{"compound": "otherwise H-passivated (110) surface of Si", "system": "band of the bend of SiH bonded to three Si (the lower in wavenumber of 2 such; 2 modes per cell) at the reacting site after the step Si2H6(g) → SiH3* + SiH3* (at two bonded surface atoms (bare Ge and bare Ge)), 1.3 nm² per periodic cell", "method": "rev-vdW-DF2", "remark": "not checked against measurements; the product may have lower forms", "absolute IR intensity A per cell (E-field perpendicular to the surface) [km/mol]": 1.0}